DFT results

SevenNet-l3i5+D3(BJ) (machine-learned potential) gives LaAgOSe in P3m1 (remark: without LO-TO splitting) a highest Γ-point phonon frequency of 273 cm-1.

r2SCAN gives a nanosheet of ordered MoS0.5Se1.5 (remark: doubtful) an E_vac − E_VBM of 5.9 eV.

AM05 gives LiPdGa2 in #225 an electronic DOS in a window of about ±0.4 eV centered on the Fermi energy of 0.246 states/eV per atom.

PBE gives NbBi in #109 (-0.8% (001) biaxial strain) a cell parameter a of 3.824 Å, a lattice constant c of 12.65 Å, a ρ_calc of 10.85 g cm⁻³, a nearest-neighbor distance averaged over all atoms of 2.883 Å, a shortest Nb nearest-neighbour distance of 2.883 Å and a d_max from Nb to its first coordination shell of 2.884 Å.